Calculated properties

Compound; Space group; Case; lab value; Method; Remark; Work function [eV]
Mn2IrN; P-6m2; (11-20) surface, 4.0 Å film; -; HSE06 hybrid DFT; -; 3.97
BaIrNiZn; R3m, rhombohedral; (112̄0) facet, 6.4 Å slab; -; r2SCAN+rVV10; doubtful: the cells may differ in a second way, such as a distortion that only some of them made, so their differences needn't come from the stated change; 3.33
V₇Co₆; R3̄m, rhombohedral; (101̄1) facet, 11.9 Å slab; -; r2SCAN+rVV10; -; 4.51
CrMn₂C; Cmcm, orthorhombic; (110) facet, 5.1 Å slab; -; DFT (PBEsol); doubtful; 4.24
NiIn₂; Fddd, orthorhombic; (010) facet, 4.7 Å slab; -; r2SCAN+rVV10; doubtful: the k-mesh, or the interpolation on it, may be too coarse; 4.27
ScTi5Co6; Immm; (001) surface, 6.3 Å film; -; DFT (PBEsol); -; 4.35
layered perovskite Sr₂RuO₄; -; (100) facet, 9.6 Å slab; -; HSE06 hybrid DFT; -; 3.64
LaNiAgSi2; P4/nmm; (100) surface, 6.3 Å film; -; WC; -; 3.66
YAuCuIn; -; (110)-oriented film, ~10 Å thick; -; HSE06 hybrid DFT; -; 3.76
RhNi₅Cu₆; P2/m, monoclinic; (001) facet, 18.4 Å slab; -; r2SCAN meta-GGA; doubtful; 4.89
Pt2NiCu3; C2/m; (100) surface, 15.6 Å film; -; r2SCAN-L; -; 4.85
AuZn₂Ga; P4/mmm, tetragonal; (110) facet, 7.4 Å slab; -; r2SCAN+SOC; doubtful; 4.46
In3Se4; C2/m; (110) surface, 7.6 Å film; -; r2SCAN+SOC; -; 4.40
PtAl₄Si; R3̄m, rhombohedral; (101̄0) facet, 4.9 Å slab; -; optB88-vdW; -; 4.44
Pd₂Au₅Ag₂; -; (001)-oriented film, approximately 8 Å thick, indexed in the unit cell of the ordered structure; -; HSE06 hybrid DFT; -; 4.71
CaAuZn₃; I4mm, tetragonal; (100) facet, 6.1 Å slab; -; WC; doubtful; 3.04
Sc₆ZnAl₅; Cmmm, orthorhombic; (010) facet, 7.1 Å slab; -; HSE06 hybrid DFT; -; 4.12
Ba₅Sr₄Mg; P4/mmm, tetragonal; (101) facet, 12.9 Å slab; -; vdW-DF3-opt1; -; 2.55
RuAsSe; P2₁/c, monoclinic; (001) facet, 11.3 Å slab; -; DFT (PBEsol); doubtful; 4.89
AgAl; P2₁/m, monoclinic; (001) facet, 19.9 Å slab; -; r2SCAN meta-GGA; -; 4.45
HfN; P63/mmc; (10-10) surface, 10.8 Å film; HfN (Fm-3m): work function = 3.7 eV; r2SCAN+D3(BJ); -; 3.94
TiNb₂Ga₄; I4/mmm, tetragonal; (101) facet, 8.4 Å slab; -; r2SCAN meta-GGA; -; 4.51
W3MoS4Te4; -; I substituting for S (site 2 of 2) in a sheet, 1 in 12; -; DFT (PBEsol); doubtful; 3.85
NaZrS2; R-3m; (11-20) surface, 9.1 Å film; -; TM; -; 3.15
Ti₂VSi₂Ge; Cmmm, orthorhombic; (010) facet, 4.3 Å slab; -; DFT (PBEsol); -; 3.84
BaAg₂Al₂; P4/nmm, tetragonal; (100) facet, 6.9 Å slab; -; r2SCAN meta-GGA; -; 3.16
In₅Te₂SeS₂; R3̄m, rhombohedral; (112̄0) facet, 4.1 Å slab; -; r2SCAN+SOC; -; 4.91
Zr3FeAl3Si2; P-62m; (10-10) surface, 17.1 Å film; -; DFT (PBEsol); -; 3.65
MgZr3Pt2PdAl2; Amm2; (110) surface, 5.2 Å film; -; r2SCAN meta-GGA; -; 3.71
TaSn3S4Se4; Pm; sheet, 2 layers; -; DFT-LDA; -; 5.75
Sc₂GeN; P6₃/mmc, hexagonal; (112̄0) facet, 8.0 Å slab; -; r2SCAN meta-GGA; -; 2.96
PdIn2; I4/mcm; (100) surface, 6.5 Å film; -; BLYP; -; 3.75